Simulation summary

CdZn5S3O3 (space group P3m1, trigonal)
functional: SevenNet-0 (machine-learned potential)
formation energy: -0.98 eV/atom

ZnFe7 (space group R-3m, rhombohedral), closely spaced impurity pair
functional: AM05
remark: doubtful: it includes the strain energy of another functional's geometry
interaction energy of the pair (negative for attraction): -0.039 eV

ordered W0.5Mo0.5N (space group P-3m1, trigonal), (10-10) face, 7.3 Å thin film
functional: LDA
remark: doubtful: it includes the strain energy of another functional's geometry
surface energy: 2.61 J/m2

MnPSe3 (space group C2/m, monoclinic), two-dimensional structure, thickness of 2 layers
functional: r²SCAN+rVV10
remark: not the ground state
electron affinity: 4.89 eV

WN (space group P63mc), (10-10) surface, 7.5 Å film
functional: GGA-PBE
remark: doubtful: it includes the strain energy of another functional's geometry
surface energy: 1.33 J/m2

TlGaSeTe (space group R3m, rhombohedral), Br-on-Te substitution, 1 in every 7 substituted
functional: r²SCAN+D3(BJ)
calculated gap between filled and empty levels: 0.000 eV

gamma-MgAgSb, (110) face, 11.4 Å thin film
functional: MACE-MPA-0 (machine-learned potential)
surface energy: 0.55 J/m2

TaSbO5 (space group Amm2, orthorhombic)
functional: GGA-PBEsol
lattice constant a: 3.841 Å
lattice constant b: 3.863 Å
lattice constant c: 13.03 Å

In2Ga2As3Sb (space group R3m, rhombohedral), (11-20) face, 6.4 Å thin film
functional: GGA-PBEsol
mean distance to the nearest neighbour: 2.538 Å
distance between the film's outermost nuclei: 4.880 Å
shortest distance between two atoms: 2.424 Å

WSiC2 (space group P6_3mc, hexagonal), (11-20) face, 4.7 Å thin film
functional: GGA-PBE
work function: 4.65 eV

Ti2CN (space group R-3m, rhombohedral)
functional: LDA
density of states within about 0.4 eV of the Fermi level: 0.320 states/eV per atom

RuB2 (space group Pmmn), Ag substituting for Ru, 1 in 16
functional: optB88-vdW
remark: doubtful: it includes the strain energy of another functional's geometry
substitution energy: 4.47 eV